{"compound": "C₂O₂N₂Br₂", "space_group": "P2₁2₁2₁, #19", "method": "r2SCAN with spin–orbit coupling", "valence-band spin splitting [meV]": 0.00, "conduction band spin-splitting energy [meV]": 1}
{"compound": "BaV₂F₁₂", "space_group": "C2, #5", "method": "r2SCAN with spin–orbit coupling", "valence-band spin splitting [meV]": 2, "conduction band spin-splitting energy [meV]": 2}